Simulation summary

HSE06 ΔSCF on r2SCAN+rVV10 geometries run on bare α-Al2O3(0001), surface O atom (bonded to 3 Al; 0.1 Å below the surface's top heavy atom; one of 21 alike) finished: O 1s core ionization energy (vacuum-level reference, calibrated using one measured peak) = 535.40 eV, XPS chemical shift of O 1s from the substrate component = 0.16 eV
HSE06 ΔSCF on r2SCAN+rVV10 geometries run on clean (-111) face of HfO2 in the monoclinic phase, surface O atom (bonded to 3 Hf, and to Mo of the adsorbate; 0.6 Å below the adsorbate-free surface's top heavy atom) beside the adsorbed product of the step MoF6 → MoF5* + F*, adsorbed at an areal density of 0.76/nm² (remark: its lab check passed, but had no case like this; the product may have lower forms) finished: O 1s binding energy (referenced to the vacuum level of the adsorbate-free surface, calibrated to one measured line) = 535.82 eV, XPS chemical shift of O 1s from the substrate component = 0.34 eV
r2SCAN ΔSCF on r2SCAN+rVV10 geometries run on silanol-terminated SiO2 (α-cristobalite, (101) face) with 4.9 single ≡Si–OH sites per nm², O atom (in a molecule with no bond to the surface; bonded to C; accepting 2 H bonds from O) of intact adsorbed CF3COOH, adsorbed at an areal density of 0.61/nm² (remark: its lab check passed, but had no case like this) finished: O 1s binding energy (referenced to the vacuum level of the adsorbate-free surface, calibrated to one measured line) = 538.90 eV, XPS chemical shift of O 1s from the substrate component = 0.93 eV, O 1s core-level shift excluding final-state screening, relative to the same line of the substrate = 0.78 eV, screening component of the substrate-referenced oxygen 1s binding-energy shift = 0.15 eV
RPBE ΔSCF on r2SCAN+rVV10 geometries run on pristine copper (111) substrate, O atom (in NO; bonded to N) of reacted FNO (split into F (on Cu) and NO (on Cu)), adsorbed at an areal density of 1.14/nm² (remark: its lab check passed, but had no case like this; other products may be lower) finished: oxygen 1s electron binding energy below the Fermi level after calibration against a single experimental peak = 530.64 eV
r2SCAN ΔSCF on r2SCAN+rVV10 geometries run on bare a-InGaZnO4, surface O atom (bonded to Ga and Zn; accepting an H bond from N; 0.2 Å below the adsorbate-free surface's top heavy atom) beside intact adsorbed SiMe3(NHSiMe3), adsorbed at an areal density of 0.86/nm² (remark: its lab check passed, but had no case like this; one small patch, and a learned potential made the glass; a bond of the surface opens) finished: O 1s binding energy (referenced to the vacuum level of the adsorbate-free surface, calibrated to one measured line) = 535.44 eV, XPS chemical shift of O 1s from the substrate component = -0.59 eV, O 1s core-level shift excluding final-state screening, relative to the same line of the substrate = -0.78 eV, screening component of the substrate-referenced oxygen 1s binding-energy shift = 0.19 eV
PBEsol ΔSCF on r2SCAN+rVV10 geometries run on hydroxylated β-Ga2O3(010) at a terminal OH coverage of 5.8 nm⁻² and a bridging OH coverage of 5.8 nm⁻², surface O atom (bonded to 4 Ga; 3.3 Å below the surface's top heavy atom; one of 4 alike) (remark: its lab check passed, but had no case like this) finished: O 1s core ionization energy (vacuum-level reference, calibrated using one measured peak) = 535.97 eV, XPS chemical shift of O 1s from the substrate component = 0.20 eV
PBEsol ΔSCF on r2SCAN geometries run on amorphous SiO2 between Ru(0001) electrodes with 1.1 more O per nm², O atom (bonded to 2 Si at 1.61 to 1.62 Å with an angle of 146°; 2.5 Å from the defect's centre; 3.5 Å into the amorphous SiO2 from the electrode's outer plane) at F on O's site (2.4 Å into the amorphous SiO2 from the electrode's outer plane) in a stack (remark: atoms' shifts narrowly missed their lab check; one small model of the interface; the oxide's binding energies are probably too high) finished: O 1s CEBE (zero at E_F, scale calibrated to one measured line) = 532.75 eV
PBEsol ΔSCF on r2SCAN geometries run on TiN(001)/amorphous ZrO2/TiN(001) with an excess of 5.2 O atoms nm⁻², O atom (bonded to 3 Zr at 2.08 to 2.22 Å; 4.0 Å into the amorphous ZrO2 from the electrode's outer plane) in a stack (remark: atoms' shifts narrowly missed their lab check; one small model of the interface; the oxide's binding energies are probably too high) finished: O 1s CEBE (zero at E_F, scale calibrated to one measured line) = 529.87 eV